DFT results

Ca3HfPd4 (P4/mmm, #123) | BEEF-vdW (remark: doubtful) | mean density of states in a window of roughly ±0.4 eV centred on E_F 0.518 states/eV per atom